crystal & case & method & remark & elastic constant C$_{44}$ [GPa] & elastic constant C$_{55}$ [GPa] & elastic constant C$_{66}$ [GPa] \\
\hline
polar orthorhombic (Pca21) HfO2 with Sr on 3.12% of the cation sites and Mo on 3.12% of the cation sites & stress-free, one quasi-random Hf30SrMoO64 cell, single domain, axis 1 the long one and 3 along the polarization as counted from fluorite & r²SCAN+rVV10 & not checked against measurements & 92 & 90 & 131 \\
Pca2₁ HfO$_2$ with 6.25% La on cation sites and compensating vacancies on 1.56% of O sites, dopants filling adjacent cation planes perpendicular to the b axis in turn & no applied stress, Hf$_{30}$La$_2$O$_{63}$ model cell, single-domain crystal, axis convention: 1 the longest axis, 3 parallel to P on the fluorite-referenced branch & r²SCAN+rVV10 & not checked against measurements & 94 & 85 & 121 \\
polar orthorhombic (Pca21) Hf$_{0.5}$Zr$_{0.5}$O$_2$ with La on 6.25% of the cation sites and H on 3.12% of the anion sites & zero external stress, one Hf$_{15}$Zr$_{15}$La$_2$O$_{62}$H$_2$ SQS supercell, one domain, index 1 for the long axis and 3 for the polar axis, pointing along P relative to fluorite & GGA-PBEsol & not checked against measurements & 84 & 80 & 113 \\
polar orthorhombic (Pca21) ZrO$_2$ with 12.5% Ce on the cation sites, the dopants filling adjacent cation planes in turn, normal to the a axis & no applied stress, Zr$_{28}$Ce$_4$O$_{64}$ model cell, single-domain crystal, axis convention: 1 the longest axis, 3 parallel to P on the fluorite-referenced branch & HSE & not checked against measurements & 85 & 74 & 108 \\
polar Pca2₁ ZrO$_2$ with cation-site fractions of 6.25% Ca and 12.5% Nb & zero external stress, one Zr$_{26}$Nb$_4$Ca$_2$O$_{64}$ SQS supercell, one domain, index 1 for the long axis and 3 for the polar axis, pointing along P relative to fluorite & HSE & not checked against measurements & 80 & 66 & 104 \\
polar Pca2₁ HfO$_2$ with cation-site fractions of 6.25% Y and 3.12% W & zero external stress, one Hf$_{29}$Y$_2$WO$_{64}$ SQS supercell, one domain, index 1 for the long axis and 3 for the polar axis, pointing along P relative to fluorite & r²SCAN & not checked against measurements & 93 & 87 & 128 \\
polar Pca2₁ phase of HfO$_2$ with 12.5 cat.% Y and compensating vacancies on 3.12% of O sites & (111)-oriented film, ε = -2% (biaxial), one Hf$_{28}$Y$_4$O$_{62}$ special quasirandom structure, monodomain, x1 along the long cell axis, x3 along P referenced to fluorite & LDA & not checked against measurements & 79 & 79 & 111 \\
polar Pca2₁ Hf$_{0.5}$Zr$_{0.5}$O$_2$ with cation-site fractions of 3.12% Sr and 6.25% Ta & zero external stress, one Zr$_{15}$Hf$_{14}$Ta$_2$SrO$_{64}$ SQS supercell, one domain, index 1 for the long axis and 3 for the polar axis, pointing along P relative to fluorite & LDA & not checked against measurements & 89 & 94 & 133 \\
polar Pca2₁ phase of ZrO$_2$ with 12.5 cat.% Al and compensating vacancies on 3.12% of O sites & (001)-oriented film, ε = +2% (biaxial), one Zr$_{28}$Al$_4$O$_{62}$ special quasirandom structure, monodomain, x1 along the long cell axis, x3 along P referenced to fluorite & r²SCAN+rVV10 & not checked against measurements; the polar phase is strongly distorted; a more distorted form of the stress-free polar phase is lower & 68 & 19 & 49 \\
polar Pca2₁ ZrO$_2$ with cation-site fractions of 6.25% Sr and 12.5% Ta & zero external stress, one Zr$_{26}$Ta$_4$Sr$_2$O$_{64}$ SQS supercell, one domain, index 1 for the long axis and 3 for the polar axis, pointing along P relative to fluorite & HSE & not checked against measurements & 78 & 57 & 98 \\
polar orthorhombic (Pca21) Hf$_{0.5}$Zr$_{0.5}$O$_2$ with Ta on 12.5% of the cation sites and N on 6.25% of the anion sites & zero external stress, one Hf$_{14}$Zr$_{14}$Ta$_4$O$_{60}$N$_4$ SQS supercell, one domain, index 1 for the long axis and 3 for the polar axis, pointing along P relative to fluorite & r²SCAN & not checked against measurements & 91 & 88 & 128 \\
polar Pca2₁ phase of ZrO$_2$ with 18.8 cat.% Ho and compensating vacancies on 4.69% of O sites & zero external stress, one Zr$_{26}$Ho$_6$O$_{61}$ SQS supercell, one domain, index 1 for the long axis and 3 for the polar axis, pointing along P relative to fluorite & r²SCAN+rVV10 & not checked against measurements; the polar phase is strongly distorted; a more distorted form of the stress-free polar phase is lower & 64 & 55 & 74 \\
polar orthorhombic (Pca21) Hf0.5Zr0.5O2 with Ga on 6.25% of the cation sites and P on 6.25% of the cation sites & stress-free, one quasi-random Hf14Zr14Ga2P2O64 cell, single domain, axis 1 the long one and 3 along the polarization as counted from fluorite & HSE & not checked against measurements & 79 & 54 & 81 \\
polar orthorhombic (Pca21) Hf$_{0.5}$Zr$_{0.5}$O$_2$ with Al on 6.25% of the cation sites and F on 3.12% of the anion sites & zero external stress, one Hf$_{15}$Zr$_{15}$Al$_2$O$_{62}$F$_2$ SQS supercell, one domain, index 1 for the long axis and 3 for the polar axis, pointing along P relative to fluorite & HSE & not checked against measurements & 86 & 69 & 109 \\
polar Pca2₁ phase of HfO$_2$ with 6.25 cat.% Ho and compensating vacancies on 1.56% of O sites & zero external stress, one Hf$_{30}$Ho$_2$O$_{63}$ SQS supercell, one domain, index 1 for the long axis and 3 for the polar axis, pointing along P relative to fluorite & r²SCAN & not checked against measurements & 90 & 81 & 121 \\